Calculated properties

formula & system & method & remark & log10 of the reaction probability per collision from the gas (300 °C, if the layer doesn't block it) \\
\hline
reaction Ru(EtCp)(dmpd)* → Ru(dmpd)* + (EtCp)* on Ru(0001) precovered with 1.3 (EtCp) per nm² & 1.59 nm² cell, dmpd: 2,4-dimethylpentadienyl & harmonic transition-state theory on optB88-vdW//rev-vdW-DF2 & the same calculation in rev-vdW-DF2 missed its lab check on clean surfaces' barriers; any barrier to entering the layer is left out; DFT didn't follow the whole path; the saddle is mainly another motion than the bond's breaking; may be too fast, as any rise to the separated fragments isn't counted & -3.1 \\
*MoO2Cl2 → *MoOCl2 + *O on NH*-precovered Mo(110), 7.1 NH* nm⁻² & 1.12 nm² cell & harmonic transition-state theory on RPBE//rev-vdW-DF2 & the layer has a lower arrangement that the search missed; the layer rearranges into a higher form than its reference, and a lower one may exist; the search may have missed a lower arrangement of the layer; may be too fast, as any rise to the separated fragments isn't counted & 0.0 \\
reaction Rh(acac)(CO)2* → Rh(CO)2* + acac* on Rh(111) precovered with 10.2 O per nm² & 1.57 nm² cell, acac: acetylacetonate & harmonic transition-state theory on RPBE//rev-vdW-DF2 & a lower path may have been missed; any barrier to entering the layer is left out; may be too fast, as any rise to the separated fragments isn't counted & -25.0 \\